At the PET-OMat-S (machine-learned potential) level, MgIn2Se2Te2 (space group C2) shows a G_Hill of 13.31 GPa, a Young's modulus (Voigt–Reuss–Hill average) of 33.59 GPa, an isotropic Poisson ratio (VRH) of 0.262, a polycrystalline P-wave velocity of 2.948 km/s, a transverse acoustic velocity vT in polycrystalline form of 1.674 km/s and a Debye temperature ΘD from the average sound velocity of 172.2 K.
According to TASK, a neutral I_i center in AlIO6Ra (space group P312) (27-atom simulation cell) (remark: doubtful: the cell's symmetry or starting geometry may have kept it from a lower structure) has a calculated width of the largest electronic gap close to EF of 3.221 eV and a calculated electronic gap between occupied and empty levels of 1.190 eV.